## beta-Ga2O3, Li_Ga–Ca_Ga pair, charge 0, spin 1/2, on the Ga site with 4 O at a mean 1.84 Å and the Ga site with 6 O at a mean 2.00 Å, about C1 symmetry, nucleus: Ca with 6 O at 2.15 to 2.44 Å, part of the defect, 2.43 Å from the atom with the most spin
PBEsol on HSE06 geometries results
⁴³Ca quadrupolar coupling constant CQ: -5.32 MHz
local spin population from Voronoi analysis: 0.001 electrons